Calculated properties

1. BaTiO3 (Amm2): r2SCAN+rVV10 E_form -3.49 eV/atom [experiment: BaTiO3 (P4mm): formation enthalpy = -1653 kJ/mol (298 K)]
2. bismuth scandium selenide BiSc6Se4 (#63): r²SCAN E_form -1.47 eV/atom